Calculated properties

- NbFeSe2 (P21/c), ultrathin sheet, 2 layers: rVV10 cleavage energy 0.5 J/m2